DFT results

rhombohedral Tl₂HgNpI₆ (R3, #146)
functional: r2SCAN+rVV10 shifted to the HSE06 gap
calculated onset above band gap: 0.16 eV
onset of direct absorption at 10 per μm: 2.60 eV
direct absorption at 589 nm: 2.4 per μm
efficiency of an ideal solar cell 0.5 μm thick by direct absorption: 25.3 %

DySb (Fm-3m)
functional: r2SCAN+rVV10
states at the Fermi level: 0.11 per eV per atom

monoclinic Yb(HF)(BF₄)₂F (P2₁/m, #11)
functional: r²SCAN
mean Bader basin volume (Yb): 11.5 Å³
mean Bader basin volume (B): 1.0 Å³
mean Bader basin volume (H): 0.9 Å³
mean Bader basin volume (F): 13.7 Å³

SrRuO4 (I41/amd)
functional: r2SCAN shifted to the HSE06 gap
refractive index at 589 nm (across c): 2.09
refractive index at 589 nm (along c): 2.24

tetragonal Sr(NH₂)₂ (strontium amide) (I4₁/amd, #141)
functional: r²SCAN
quadrupole coupling size (N): 3.83 MHz
highest NQR line (N): 3.63 MHz
field gradient Vzz (H): 3.80 ×10²¹ V/m²
field gradient's asymmetry (H): 0.09
quadrupole coupling size (H): 0.262 MHz
highest NQR line (H): 0.203 MHz

tetragonal LiCuTe (P4/nmm, #129)
functional: HSE06
calculated least direct gap: 2.25 eV
calculated band gap with spin-orbit coupling: 1.82 eV
calculated least direct gap with spin-orbit coupling: 2.02 eV

hexagonal Nb₂V₃Ga (P6₃/mmc, #194)
functional: r²SCAN
states at the Fermi level: 1.05 per eV per atom

rhombohedral Na₃AuS₂ (R3̄c, #167)
functional: r²SCAN
electron density of states mass: 1.1 m_e
effective density of conduction states at 300 K: 2.9e+19 per cm³
distance to the next conduction band: 0.55 eV
hole mass: 1.6 m_e
hole density of states mass: 3.9 m_e
effective density of valence states at 300 K: 1.9e+20 per cm³

orthorhombic Zr₂Pt₄Al₃ (Cmce, #64)
functional: r²SCAN
field gradient Vzz (Zr): 3.57 ×10²¹ V/m²
field gradient's asymmetry (Zr): 0.69
quadrupole coupling size (Zr): 15.2 MHz
highest NQR line (Zr): 4.24 MHz

rhombohedral Ca₃CdCl₈ (R3̄m, #166)
functional: r2SCAN+rVV10
hole mass (in the ab plane): 4.9 m_e
hole mass (along c): 1.4 m_e

KMgMnBr6 (P-31c)
functional: r2SCAN+U+rVV10
magnetisation: 0.17 T
spin polarisation at Fermi level: 100 %

hexagonal EuNi₅ (P6/mmm, #191)
functional: r2SCAN+U
mean spins with what they induce (Eu): 4.44 μB

orthorhombic LiNH₂SO₃ (Pca2₁, #29)
functional: r²SCAN
distance to the next valence band: 0.00 eV

tetragonal MgZr₄Cu (P4/mmm, #123)
functional: r²SCAN
interband ε2 (3 eV): 15
interband ε2 (5 eV): 7.1

Ag4CoF7 (P-1)
functional: r2SCAN+U
mean electron mass: 30.00 m_e

monoclinic Ba₃SiO₃(PO₄)(OH) (C2, #5)
functional: r²SCAN
calculated band gap: 5.9 eV

monoclinic C₂H₆O₆S₂Zn (Cc, #9)
functional: HSE06
calculated least direct gap: 5.50 eV
calculated band gap with spin-orbit coupling: 5.46 eV

tetragonal CaCrIn₅ (P4/mmm, #123)
functional: r²SCAN
absorption of a small sphere in water (400 to 700 nm): 13 μm²/μm³
absorption of a small sphere in water (700 to 1350 nm): 3.6 μm²/μm³

cubic iron iodine boracite
functional: r2SCAN+U
electron density of states mass: 25 m_e
effective density of conduction states at 300 K: 3.2e+21 per cm³
distance to the next conduction band of its spin: 0.00 eV
hole density of states mass: 26 m_e
effective density of valence states at 300 K: 3.4e+21 per cm³
distance to the next valence band of its spin: 0.00 eV

trigonal PdAgSn₂ (P3̄m1, #164)
functional: r²SCAN
field gradient Vzz (Sn): 5.22 ×10²¹ V/m²
field gradient's asymmetry (Sn): 0.00

monoclinic FeNi₄Zn (C2/m, #12)
functional: r²SCAN
volume: 11 Å³/atom

cubic Ba₂GaIrO₆ (Fm3̄m, #225)
functional: r²SCAN
Curie temperature: 160 K
mean field temperature: 231 K
Curie Weiss temperature: 231 K
magnon bandwidth: 105 meV

orthorhombic Sc₂SnAs (Cmcm, #63)
functional: r²SCAN
plasma frequency: 2.87 eV
rms Fermi velocity: 4.29 ×10⁵ m/s
resistivity times mean free path: 27.6 ×10⁻¹⁶ Ω m²
lowest plasma frequency: 2.31 eV
highest plasma frequency: 3.67 eV
resistivity times mean free path along best axis: 16.8 ×10⁻¹⁶ Ω m²

Tb(SO4)F·H2O (P21/c)
functional: r²SCAN
remark: 4f levels left out
energy above hull: 0.0 meV/atom
density: 4.61 g/cm³